DFT results

When an N vacancy (charge +1; 4.6 Å into the amorphous Si3N4 from the interface; nearest its centre are Si at 1.3 Å, Si at 1.6 Å and N at 2.4 Å) in a stack of SiO2 on Si3N4 is calculated with PBEsol on HSE06 geometries (remark: atoms' shifts narrowly missed their lab check; one small model of the interface), the initial-state N 1s BE shift due to the defect for the atom with the highest of 3 distinct values 2.6 Å from its center is 0.50 eV, the Si 2p ΔBE due to the defect (initial state, single atom, r = 2.7 Å from the defect centre) is 0.84 eV, the change in N 1s binding energy on introducing the defect (initial-state model, single atom, lower in value of 2 kinds of site 2.8 Å from the defect centre) is 0.05 eV, the initial-state ΔBE(N 1s) due to the defect (single atom, higher ΔBE of 2 site types 2.8 Å from defect center) is 0.21 eV, the N 1s ΔBE due to the defect (initial state, single atom, r = 2.9 Å from the defect centre) is 0.31 eV and the N 1s ΔBE due to the defect (initial state, single atom, r = 3.0 Å from the defect centre) is 0.17 eV.

When interstitial N (1.2 Å outside the electrode's outer plane; nearest its centre are N at 0.0 Å, N at 1.4 Å and Ti at 2.0 Å) in a stack of TiN(001)/a-HfO2/TiN(001) (+5.2 O/nm²) is calculated with PBEsol on r²SCAN geometries (remark: atoms' shifts narrowly missed their lab check; one small model of the interface; the stack has a lower, rebuilt form; includes a wider rearrangement of the stack), the N 1s ΔBE due to the defect (initial state, single atom, r = 1.4 Å from the defect centre) is 1.16 eV, the change in Ti 2p binding energy on introducing the defect (initial-state model, single atom, lower in value of 2 kinds of site 2.0 Å from the defect centre) is -0.36 eV, the initial-state ΔBE(Ti 2p) due to the defect (single atom, higher ΔBE of 2 site types 2.0 Å from defect center) is 0.21 eV, the Hf 4f ΔBE due to the defect (initial state, single atom, r = 2.3 Å from the defect centre) is -0.04 eV, the O 1s ΔBE due to the defect (initial state, single atom, r = 2.6 Å from the defect centre) is -0.53 eV and the mean initial-state O 1s core-electron binding energy shift (ΔCEBE) induced by the defect on 2 atoms lying 2.7 Å from its centre, the lower in value of 2 classes at that radius is 0.04 eV.